Calculations on an O atom (bonded to 2 Si at 1.61 to 1.65 Å with an angle of 148°; 2.2 Å from the defect's centre; 1.1 Å into the amorphous SiO2 from the Si/SiO2 interface at the channel's upper face) at an O vacancy (charge 0; 0.1 Å into the amorphous SiO2 from the Si/SiO2 interface at the channel's upper face) in a stack of ZrO2/SiO2 on Si(001) with PBEsol ΔSCF on HSE06 geometries (remark: atoms' shifts narrowly missed their lab check; one small model of the interface) yield an O 1s binding energy shift with respect to the same atom without the defect of -0.08 eV, an initial-state term of ΔEB(O 1s) relative to the same atom in the defect-free model of 0.12 eV and a final-state component of the O 1s CLS vs. the same atom in the defect-free cell of -0.20 eV.
Calculations on an O atom (bonded to 3 Al at 1.78 to 1.84 Å; 4.8 Å into the amorphous Al2O3 from the electrode's outer plane) in a stack of Pt(111)/amorphous Al2O3/Pt(111) stack with r²SCAN ΔSCF (remark: atoms' shifts narrowly missed their lab check; one small model of the interface; the shift's zero is unsure by a few tenths of an eV) yield an O 1s BE shift (reference: mean peak position in amorphous Al2O3, 3–5.5 Å from the metal) of 0.21 eV.
With PBEsol ΔSCF on r²SCAN+rVV10 geometries, we obtain for an O atom (in C12H9Co2O6; bonded to C; O-C 1.14 Å; one of 2 alike) of reacted dicobalt hexacarbonyl tert-butylacetylene (split into C12H9Co2O6 (on O and Ru) and H (on Ru)) on 0.25 ML O(hcp)/Ru(0001)-(2×2) (coverage 0.57 per nm²) (remark: not checked against measurements; other products may be lower) a ΔEB(O 1s) + Φ(adsorbate-free surface), relative to gaseous Co2(CO)6(HC≡CtBu), O bonded to C of -1.70 eV.
With r²SCAN ΔSCF on HSE06+D3(BJ) geometries, we obtain for an O atom (bonded to 4 Hf at 2.09 to 2.39 Å; 4.6 Å from the defect's centre; 5.1 Å into the amorphous HfO2 from the other interface) at an O vacancy (charge +2; 4.2 Å into the amorphous HfO2 from the interface) in a stack of a-HfO2-coated MoS2 monolayer (remark: atoms' shifts narrowly missed their lab check; one small model of the interface) an O 1s binding energy shift with respect to the same atom without the defect of 0.50 eV.
Calculations on an O atom (bonded to 1 O at 1.45 Å and 2 Hf at 2.21 to 2.24 Å; 2.8 Å from the defect's centre; 3.0 Å into the amorphous HfO2 from the interface) at interstitial O (charge +2; 1.8 Å into the amorphous HfO2 from the interface) in a stack of amorphous HfO2/amorphous SiO2 heterostructure with r²SCAN ΔSCF on HSE06 geometries (remark: atoms' shifts narrowly missed their lab check; one small model of the interface; includes a wider rearrangement of the stack; atoms move off their sites; a final state kept from drawing electrons into an empty level) yield an O 1s binding energy shift with respect to the same atom without the defect of 3.66 eV.
With LAK ΔSCF on r²SCAN geometries, we obtain for an O atom (neighbours Ga at 1.87 Å (which has 4 O), Ga at 1.94 Å (3 O), In at 2.21 Å (6 O); 3.27 Å from the defect) at an O vacancy (charge 0; the missing O was bonded to 2 In and 2 Ga; nearest metals Ga at 1.5 Å, Ga at 1.7 Å, In at 2.5 Å, In at 2.7 Å and In at 3.6 Å) in a-In-Ga-O (cation ratio In:Ga = 3:1) (remark: not checked against measurements; a learned potential made the glass) an O 1s BE shift vs. mean O BE of the defect-free film of 0.19 eV.
Calculations on an O atom (in C3H8AlO2; bonded to H and Al; accepting an H bond from O) of the adsorbed product of the step O-AlMe(OiPr)* + H2O → O-Al(OH)(OiPr)* + CH4 (earlier: AlMe2(OiPr) monomer binds at O-H and loses Me as CH4) on hydroxylated hexagonal La2O3(0001) (10.0 OH/nm²) (coverage 0.83 per nm²) with HSE06 ΔSCF on r²SCAN+rVV10 geometries (remark: its lab check passed, but had no case like this; one of several forms of this termination; the surface is metastable, as it has a lower form; the substrate's O line converged slowly; the product may have lower forms; a little less sure, as it converged slowly) yield an O 1s chemical shift referenced to the substrate's own O 1s line of 3.74 eV.
With PBEsol ΔSCF on r²SCAN geometries, we obtain for Hf on Al's site next to La on Al's site in α-Al2O3 (space group R-3c) (charge +1, atom: O with 3 Al at 1.85 to 2.03 Å and 1 Hf at 2.01 Å, 2.0 Å from the defect) (remark: such values missed their lab check) an O 1s BE shift vs. pristine crystal of 0.44 eV.